With r2SCAN molecular dynamics, we obtain for the recoil ejection of Cu from the surface of initially adsorbate-free Cu(110) slab with Cl added at an areal density of 8.4 nm⁻² (kick along the outward normal to the Cu atom, which has 7 Cu-Cu and 2 Cu-Cl bonds to the surface and lies 1.82 Å below the highest atom, 0.72 nm² cell at 0 K, one trajectory after a recoil of 6.24 eV, the departing fragment being the kicked atoms with any ligands that hung on them, less any that have broken away) a maximum restoring force on the departing fragment of 2.72 eV/Å and a Δz at F<sub>max</sub> for the departing fragment of 4.73 Å.